First-principles data

ErMoAl4Ge2 (R-3m) by DFT (r2SCAN) -> mass density 5.56 g/cm3, E_hull (compound itself excluded from the hull) 210 meV/atom, density of states at the Fermi energy 0.30 per eV per atom
lithium iron selenide (LiFeSe2) (Pna21, #33) by hybrid DFT (HSE06) -> calculated band-gap energy 2.17 eV
CrCl2·2H2O (C2/m) by r²SCAN+rVV10 -> mass density 2.36 g/cm3, E_hull (compound itself excluded from the hull) 34 meV/atom, crystal binding energy relative to isolated atoms 3.60 eV/atom
SrAl4Te7 (Pmn21) by r²SCAN+rVV10 -> formation energy from the elements -0.74 eV/atom